DFT results

Task: estimate the DFT-LDA result for a freestanding sheet of AuHO2 (+1.5% uniaxial strain along a shortest lattice vector).
Answer: calculated smallest valence-to-conduction band gap at the same k-point 1.473 eV

Task: estimate the DFT (PBEsol) result for Zr2SrBaO6 in P4/mmm, no. 123 (+1.6% uniaxial strain along [100]).
Answer: calculated smallest valence-to-conduction band gap at the same k-point 3.426 eV

Task: estimate the HSE06 hybrid DFT result for rock-salt tin telluride.
Answer: calculated smallest valence-to-conduction band gap at the same k-point 0.258 eV
As measured, it has a band gap of 0.3 eV (0 K).

Q: What does HSE06@PBE give for orthorhombic-I hafnium oxide?
A: The calculated smallest valence-to-conduction band gap at the same k-point is 5.856 eV.
Experiment gives HfO2 (phase not stated) a smallest direct gap of 5.9 eV.

Task: estimate the revPBE result for monoclinic aluminum niobate (+2.4% uniaxial strain along [100]).
Answer: calculated smallest valence-to-conduction band gap at the same k-point 3.641 eV

Q: What does PW91 give for PbHfSr2O6 in Amm2, no. 38?
A: The calculated smallest valence-to-conduction band gap at the same k-point is 1.441 eV.

Q: What does DFT (PBEsol) give for AlGa6P2As5 in Cm, no. 8 (-1% uniaxial strain along [100])?
A: The calculated smallest valence-to-conduction band gap at the same k-point is 0.715 eV.

Task: estimate the HSE06@PBE result for Ga2Al5As7 in C2 (C2 order with 52% unlike pairs).
Answer: calculated smallest valence-to-conduction band gap at the same k-point 2.266 eV

Q: What does HSE06@PBE give for RbLaS2 in R-3m (+2.4% biaxial strain in the (10-10) plane)?
A: The calculated smallest valence-to-conduction band gap at the same k-point is 3.804 eV.

Task: estimate the HSE06@PBE result for ZnIn2HfO6 in R-3.
Answer: calculated smallest valence-to-conduction band gap at the same k-point 3.774 eV

Q: What does HSE06@PBE give for 4H-silicon carbide (+4.5% biaxial strain in the (0001) plane)?
A: The calculated smallest valence-to-conduction band gap at the same k-point is 4.065 eV.
As measured, unstrained SiC (cubic, F-43m) has a smallest direct gap of 6.0 eV (300 K).

Q: What does PW91 give for HgGeSe2 in Pmn21, no. 31?
A: The calculated smallest valence-to-conduction band gap at the same k-point is 0.539 eV.